compound & space group & functional & V/N [A^3/atom] \\
\hline
tetragonal Zr3Pd4P4 & I-42m & DFT-PBEsol & 17 \\